PBE0-D3(BJ)//ωB97X-D3(BJ) gives the gas-phase ligand-exchange reaction SiHCl₃ + GeH₄ → SiH₂Cl₂ + GeH₃Cl (remark: not checked against measurements) an enthalpy change of the reaction at 298 K of 28.1 kJ/mol.